Task: estimate the PBEsol on HSE06 geometries result for a vacancy–C defect pair (V_{N}–C_{N}) in hexagonal BN (at the measured lattice, charge +1, spin 1/2, about Cs symmetry, nucleus: N with 3 B at 1.44 to 1.45 Å, 2.58 Å from the atom with the most spin).
Answer: a_iso(¹⁴N) 0.34 MHz, nitrogen-14 anisotropic hyperfine parameter (A∥ − a)/2 1.63 MHz, quadrupolar coupling constant CQ for nitrogen-14 -0.37 MHz and atomic spin population (Voronoi partitioning) 0.032 electrons

Task: estimate the DD-PBE0 on HSE06 geometries result for a Mg–Hf defect pair (Mg_{Al}–Hf_{Al}) in w-AlN (charge +1, spin 1/2, about Cs symmetry, nucleus: N with 3 Al at 1.91 Å and 1 Mg at 2.18 Å, with the most spin).
Answer: a_iso(¹⁴N) 16.4 MHz, nitrogen-14 anisotropic hyperfine parameter (A∥ − a)/2 30.9 MHz, quadrupolar coupling constant CQ for nitrogen-14 5.14 MHz and atomic spin population (Voronoi partitioning) 0.648 electrons